Simulation summary

single indium adatom on 4H-SiC(0001) bearing one H on each top Si atom by HSE06//r2SCAN+rVV10 (remark: the same calculation in r2SCAN+rVV10 missed its lab check on barriers) → hopping diffusion barrier in the easiest direction 0.008 eV
interstitial O in amorphous In-Ga-Zn oxide (In:Ga:Zn = 5:1:3), mean over sites by HSE06 (relaxed in HSE06) + transition-state theory with r2SCAN prefactors (remark: a learned potential made the glass; not checked against measurements; it may sooner change its charge at most sites; a lower hop is often missed) → log10 of the lowest-barrier hop's rate per second (charge -2, the spare oxide ion moves on, at 100 °C) 0.6, log10 of the lowest-barrier hop's rate per second (charge -2, the spare oxide ion moves on, at 250 °C) 4.3, log10 of the lowest-barrier hop's rate per second (charge -2, the spare oxide ion moves on, at 400 °C) 6.4
amorphous mixed oxide of indium, gallium and zinc in the atomic proportions 3:1:1, O atom (bonded to 3 In and 1 Zn at 1.96 to 2.18 Å), pristine, quenched model 6 by r2SCAN with semicore states (remark: such values missed their lab check; a learned potential made the glass) → quadrupole coupling C_Q of ¹⁷O 1.78 MHz
amorphous indium zinc oxide with an atomic In:Zn ratio of 2:1, O atom (bonded to 4 In at 2.13 to 2.26 Å), pristine, quenched model 3 by LAK on r2SCAN geometries (remark: such values missed their lab check; a learned potential made the glass) → quadrupole coupling C_Q of ¹⁷O -2.88 MHz
hydroxylated α-Al2O3(0001) slab carrying 15.3 bridging OH groups per square nanometer of surface, C atom (bonded to 3 H and O; one of 4 alike) of intact adsorbed Ti(OMe)4, at a coverage of 0.73/nm² by r2SCAN ΔSCF on r2SCAN+rVV10 geometries (remark: its lab check passed, but had no case like this) → core-level C 1s binding energy (from the vacuum level of the adsorbate-free surface, calibrated to one measured line) 291.05 eV
bare θ-TaN(0001), ending in Ta, ordered monolayer of the thiol C4H10S (R-SH → RS* + ½ H2, R = butyl), 2-molecule cell, 5.38 molecules/nm² by rev-vdW-DF2 (remark: this kind of calculation missed its lab check; such changes were mostly too negative) → change in work function on coating -2.60 eV
adsorbate-free GaAs(001)-β2(2×4), neutral Mg atom on Ga's site, periodic surface cell, 2.55 nm² by RPBE//r2SCAN+rVV10 (remark: r2SCAN+rVV10 missed its lab check; a carrier lies partly on the slab's underside; may include the trapping of the dopant's carrier) → segregation energy from the sixth atomic layer to the second atomic layer (a fourfold site) (negative if favourable) 0.04 eV, segregation energy from the sixth atomic layer to the second atomic layer (a threefold site) (negative if favourable) -0.01 eV, segregation energy from the sixth atomic layer to the fourth atomic layer (negative if favourable) -0.11 eV
RP-structured Ba4Zr3O10, epitaxial (001) film at 0% misfit strain, I4/mmm symmetry, axes referred to the undistorted Ruddlesden-Popper cell, a ≤ b by PBEsol on r2SCAN+rVV10 geometries (remark: not checked against measurements) → mean Born effective charge of Ba along a 2.65 e, mean Born effective charge of Ba along b 2.65 e, mean Born effective charge of Ba along c 2.88 e, mean Born effective charge of Zr along a 6.02 e, mean Born effective charge of Zr along b 6.02 e, mean Born effective charge of Zr along c 5.70 e
bixbyite indium sesquioxide (space group Ia-3, #206), substitutional arsenic impurity at the oxygen site, charge +2, spin 1/2, about C1 symmetry, nucleus: In with 4 O at 2.06 to 2.17 Å and 1 As at 2.43 Å, 2.43 Å from the atom with the most spin by PBEsol on HSE06 geometries (remark: this charge is never the stable one; the isotropic part lacks core polarization) → isotropic ¹¹⁵In hyperfine coupling a -78.6 MHz, axial ¹¹⁵In hyperfine coupling b (A∥ = a + 2b) 4.01 MHz
amorphous gallium zinc oxide with an atomic Ga:Zn ratio of 1:1, O atom (bonded to 3 Ga and 1 Zn; 3.32 Å from the defect) at an O vacancy (charge +2; the missing O was bonded to 2 Ga and 1 Zn; nearest metals Zn at 1.8 Å, Ga at 2.0 Å, Ga at 2.4 Å, Ga at 3.0 Å and Zn at 3.2 Å) by DFT (r2SCAN) (remark: such values missed their lab check; a learned potential made the glass) → quadrupole coupling C_Q of ¹⁷O 2.88 MHz, field-gradient asymmetry η 0.54
clean monoclinic HfO2(001) surface, P atom (bonded to 3 H, and to Hf of the surface) of intact adsorbed PH3, at a coverage of 0.95/nm² by r2SCAN ΔSCF on r2SCAN+rVV10 geometries (remark: not checked against measurements; the surface is metastable, as it has a lower form) → core-level P 2p3/2 binding-energy shift (relative to P bonded to 3 H in gaseous PH3) -0.03 eV, initial-state part of the P 2p3/2 shift (relative to P bonded to 3 H in gaseous PH3) 1.69 eV, final-state (screening) part of the P 2p3/2 shift (relative to P bonded to 3 H in gaseous PH3) -1.72 eV
gaseous SiCl3(dmp), name: trichloro(3-dimethylaminopropyl)silane by binary-encounter-Bethe (BEB) theory on G0W0 levels//ωB97X-D3(BJ) (remark: not checked against measurements) → total electron-impact ionization cross section at 70 eV 30.0 Å², total electron-impact ionization cross section at 100 eV 28.9 Å², total electron-impact ionization cross section at 200 eV 22.5 Å², total electron-impact ionization cross section at 500 eV 13.0 Å², total electron-impact ionization cross section at 1000 eV 7.80 Å²
gas-phase ion-pair formation e⁻ + Si(NMe2)3(OEt) → Si(NMe2)2(OEt)⁻ + NMe2⁺ (rearranged) + e⁻ by B2GP-PLYP-D3(BJ)//ωB97X-D3(BJ) (remark: not checked against measurements) → thermochemical threshold energy at 0 K 8.95 eV
the reaction SiHBr* → SiBr* + H* on Mo/Si-terminated tetragonal MoSi2(110) by optB88-vdW//rev-vdW-DF2 (remark: the same calculation in rev-vdW-DF2 missed its lab check; only an estimate, as no saddle converged) → activation barrier from the adsorbed reactant 0.39 eV
amorphous Ga-Zn oxide (Ga:Zn = 1:2), O atom (bonded to 1 Ga and 2 Zn; 3.82 Å from the defect) at an O vacancy with one H 4.0 Å away (charge -1; as H on metal; the missing O was bonded to 1 Ga and 2 Zn; the metals nearest to the vacant site are Zn at 1.4 Å, Zn at 1.7 Å, Ga at 2.1 Å, Ga at 3.1 Å and Zn at 3.2 Å) by DFT (r2SCAN) (remark: not checked against measurements; a learned potential made the glass; metals trap two of the electrons, and in HSE06 such forms are almost never as stable as charge +1; without the cell's charged background, about 0.2 eV higher per unit of positive charge; with the core hole its sign may differ) → initial-state O 1s binding-energy shift (relative to its element's mean in the defect-free film) -0.23 eV, initial-state O 1s binding-energy shift (relative to the same atom without the defect) -0.10 eV
amorphous indium gallium oxide with an atomic In:Ga ratio of 1:5, nearest metal to an H on metal at an O vacancy holding one H (charge -1; with two electrons trapped on metals) by r2SCAN ΔSCF (remark: not checked against measurements; a learned potential made the glass; without the cell's charged background, about 0.2 eV higher per unit of positive charge; some sites may ionize in a larger cell; some sites include a lasting rearrangement of the glass; most sites are probably less stable than at charge +1) → core-level Ga 2p binding-energy shift (relative to its element's mean in the defect-free film, mean over 22 sites where that is Ga) -0.23 eV, core-level Ga 2p binding-energy shift (relative to its element's mean in the defect-free film, lowest of 22 sites where that is Ga) -0.98 eV, core-level Ga 2p binding-energy shift (relative to its element's mean in the defect-free film, highest of 22 sites where that is Ga) 0.54 eV, core-level Ga 2p binding-energy shift (relative to its element's mean in the defect-free film, mean over the 11 sites where it's bonded to 3 O and 1 H) -0.23 eV, core-level Ga 2p binding-energy shift (relative to its element's mean in the defect-free film, mean over the 10 sites where it's bonded to 4 O and 1 H) -0.16 eV
alpha-gallium mononitride, cadmium-manganese pair (Cd_Ga–Mn_Ga), charge 0, spin 3/2, about Cs symmetry, nucleus: Ga with 4 N at 1.94 to 1.97 Å, 3.17 Å from the atom with the most spin, mean of 2 alike by r2SCAN on HSE06 geometries (remark: the isotropic part lacks core polarization; in a test radical the isotropic part was over 25% off the all-electron value) → isotropic ⁶⁹Ga hyperfine coupling a 14.4 MHz, axial ⁶⁹Ga hyperfine coupling b (A∥ = a + 2b) 0.80 MHz
gas-phase reaction ZrCl3(NHEt) → ZrCl3(NH2) + C2H4 by ωB97M-V//PBE0-D3(BJ) (remark: not checked against measurements) → Gibbs energy of reaction at 500 K and 1 bar -9 kJ/mol
cyclo[CCHCHCHCH]* → CHCHCHCCH* on Al-terminated NiAl(100) by harmonic transition-state theory on RPBE//rev-vdW-DF2 → log10 of the forward rate constant in s⁻¹ (200 °C) -2.4, log10 of the forward rate constant in s⁻¹ (300 °C) 0.3, log10 of the forward rate constant in s⁻¹ (400 °C) 2.2, log10 of the backward rate constant in s⁻¹ (300 °C) -2.6
HfF4 (bulk) (space group C2/c), etch reaction HfF4(s) + 2 Htfac(g) → HfF2(tfac)2(g) + 2 HF(g) (tfac = trifluoroacetylacetonate) by HSE06-D3(BJ)//r2SCAN+rVV10 (remark: only r2SCAN+rVV10 has a lab check's verdict) → overall reaction energy per atom removed 1.90 eV
W(110), with half a layer of O in threefold hollows (2×1), Mo atom (in C5MoO5; bonded to 5 C, and to O of the surface) of reacted Mo(CO)6 (split into C5MoO5 (on O) and CO (on W)), coverage 0.88 per nm² by r2SCAN ΔSCF on r2SCAN+rVV10 geometries (remark: not checked against measurements; other products may be lower; less sure for a transition metal in a compound) → core-level Mo 3d5/2 binding-energy shift (relative to Mo bonded to 6 C in gaseous hexacarbonylmolybdenum, after adding the adsorbate-free surface's work function) -1.67 eV, initial-state part of the Mo 3d5/2 shift (relative to Mo bonded to 6 C in gaseous hexacarbonylmolybdenum, after adding the adsorbate-free surface's work function) 0.41 eV, final-state (screening) part of the Mo 3d5/2 shift (relative to Mo bonded to 6 C in gaseous hexacarbonylmolybdenum, after adding the adsorbate-free surface's work function) -2.08 eV
SiO2 film on (1-100)-oriented 4H-SiC, O atom (bonded to 1 C at 1.26 Å and 1 Si at 1.74 Å with an angle of 134°; bonded to the added C; 1.2 Å into the amorphous SiO2 from the interface) at interstitial C (charge 0; 1.1 Å into the amorphous SiO2 from the interface) in a stack by hybrid DFT (HSE06) (remark: one small model of the interface) → intrinsic-atomic-orbital (IAO) charge of O (ground state) -0.46 e
cubic calcium difluoride, hydrogen in an interstitial position, spin-polarized, total moment 1 μB at charge state 0 and 0 μB at charge state -1 by hybrid DFT (HSE06) (remark: one charge is never the lowest (negative U)) → mass-weighted displacement ΔQ between the charge states (0/-1) 2.78 amu^½ Å, largest displacement of an atom between the charge states (0/-1) 0.14 Å
amorphous Al2O3 film on amorphous In3GaZn2O8, O atom (bonded to 1 Zn at 1.92 Å and 2 In at 2.03 to 2.12 Å; 2.9 Å from the defect's centre; 5.9 Å into the amorphous In3GaZn2O8 from the interface) at an O vacancy with added N (charge +1; 7.0 Å into the amorphous In3GaZn2O8 from the interface) in a stack by r2SCAN ΔSCF on HSE06 geometries (remark: atoms' shifts narrowly missed their lab check; one small model of the interface; includes a wider rearrangement of the stack) → core-level O 1s binding-energy shift (relative to the mean line inside the amorphous In3GaZn2O8 without the defect) -0.17 eV
outward diffusion of P at the Pt(111) surface, 2.1 P atoms/nm², from its most stable site up to 2.15 Å deep to that on the surface by BEEF-vdW + harmonic transition-state theory on rescaled rev-vdW-DF2 geometries and vibrations (remark: not checked against measurements; the highest saddle may be that of a move along the surface) → log10 of the rate constant in s⁻¹ (200 °C) 6.9, log10 of the rate constant in s⁻¹ (300 °C) 7.9, log10 of the rate constant in s⁻¹ (400 °C) 8.7
amorphous mixed oxide of indium, gallium and zinc in the atomic proportions 2:1:2, O atom (bonded to 1 In, 1 Ga and 2 Zn at 1.88 to 2.22 Å), pristine, quenched model 6 by LAK on r2SCAN geometries (remark: such values missed their lab check; a learned potential made the glass) → quadrupole coupling C_Q of ¹⁷O -0.91 MHz
amorphous HfO2 film on amorphous Al2O3, Al atom (bonded to 5 O at 1.71 to 2.10 Å; 3.3 Å from the defect's centre; 0.9 Å into the amorphous Al2O3 from the interface) at an O vacancy with added F (charge +1; 0.1 Å into the amorphous Al2O3 from the interface) in a stack by PBEsol ΔSCF on HSE06 geometries (remark: atoms' shifts narrowly missed their lab check; one small model of the interface; includes a wider rearrangement of the stack; atoms move off their sites; the frozen core made Al's shifts 12% off in test molecules) → core-level Al 2p binding-energy shift (relative to the same atom without the defect) 0.04 eV, initial-state part of the Al 2p shift (relative to the same atom without the defect) 0.04 eV, final-state (screening) part of the Al 2p shift (relative to the same atom without the defect) 0.00 eV
the reaction SiH3N(CH3)2* → SiH2N(CH3)2* + H* on Si-terminated MnP-type RhSi(011) (axes b < a < c) precovered with 10.1 F per nm², 1.58 nm² cell by harmonic transition-state theory on rev-vdW-DF2 (remark: this method missed its lab check on clean surfaces' barriers; the layer has a lower arrangement that the search missed; the surface itself rearranges; counts from the reactant's rearranged layer; may include a further rebuilding of the surface; any barrier to entering the layer is left out; may be too fast, as any rise to the separated fragments isn't counted) → log10 of the reaction probability per collision from the gas (300 °C, if the layer doesn't block it) 0.0
S grain-boundary diffusion in the (11-22)[1-100] symmetric tilt GB of HCP Ru by DFT-PBEsol (remark: the same calculation in r2SCAN missed its lab check) → activation energy including any defect formation (along [1-100]) 2.93 eV, activation energy including any defect formation (along [11-2-3]) 2.27 eV, activation energy in the easiest direction minus the bulk's -0.96 eV, activation energy in the easiest direction minus the bulk's, plus the segregation energy -1.84 eV
Ga vacancy in the interface region of an Al2O3 overlayer on Ga-terminated GaAs(001), interface 1 (Al2O3 on the upper cation-terminated (001) face of GaAs), 0.1 Å into GaAs, bonded to 2 As + 3 O by hybrid DFT (HSE06) (remark: one site in one model; a metastable level; includes a wider rearrangement of the stack; not converged with the cell's size; this method missed its lab check) → vertical level above valence band of GaAs (charge -2 to -3) 0.82 eV, relaxation energy after the vertical transition (charge -2 to -3) 0.26 eV, vertical level above valence band of GaAs (charge -3 to -2) 0.37 eV, relaxation energy after the vertical transition (charge -3 to -2) 0.19 eV, mass-weighted displacement ΔQ between the charge states (-2/-3) 3.3 amu^½ Å
(100) face of Si0.5Ge0.5, 2×1 reconstructed and covered with one hydrogen per dimer atom, after gaining 3.3 HF units per square nanometer, recoil ejection of F from the surface, single trajectory, topmost F bonded to 1 surface Si atom and given 8.195 eV of kinetic energy along the outward normal, 1.22 nm² supercell, T = 0 K by r2SCAN molecular dynamics → force pulling the F back (at 6.14 fs) 4.43 eV/Å, force pulling the F back (at 13.36 fs) 3.56 eV/Å, force pulling the F back (at 22.06 fs) 2.56 eV/Å, force pulling the F back (at 31.06 fs) 1.55 eV/Å, force pulling the F back (at 44.56 fs) 0.87 eV/Å, force pulling the F back (at 59.56 fs) 0.48 eV/Å
conversion of aqueous [Pb(H3SiO4)(H2O)3]⁺ and H3SiO4⁻ into dissolved [Pb(H3SiO4)2(H2O)2] plus H2O, ligand, in any protonation state: silicate by PBE0-D3(BJ)/SMD//B3LYP-D4 with no outer waters (remark: the same calculation in ωB97M-V/SMD missed its lab check; the method's mean absolute error on like measurements is 10.0 log units) → log10 of the binding constant at 25 °C 9.5